Simulation summary

When a neutral vacancy on the cobalt sublattice (V_Co) in monoclinic cobalt iodide (CoI₃) [C2/m] (32-atom cell, I-rich) is calculated with rVV10 (remark: doubtful: the reference from which the result counts may be unsound), the defect formation enthalpy ΔHf is -0.50 eV. We ran HSE06 on a neutral Cu vacancy (site 4 of 5) in SrMgCu10 [Pmmm] (24-atom cell, from the pure elements) (remark: doubtful: it includes the strain energy of another functional's geometry) and found that its defect formation enthalpy ΔHf is 0.49 eV. When a neutral carbon interstitial defect (Cᵢ) in tetragonal Mo-Ru-Al compound Mo₅RuAl₂ [P-4m2] (32-atom cell, from the pure elements) is calculated with r2SCAN (remark: doubtful: a label or description may not fit the structure that was computed), the defect formation enthalpy ΔHf is 2.74 eV. We ran LDA on a neutral vacancy on the gold sublattice (V_Au) (8-fold site) in tetragonal La-Au-Ga-Sn compound LaAu₅Ga₂Sn [P4/mmm] (36-atom cell, from the pure elements) (remark: doubtful: it includes the strain energy of another functional's geometry) and found that its defect formation enthalpy ΔHf is 0.96 eV.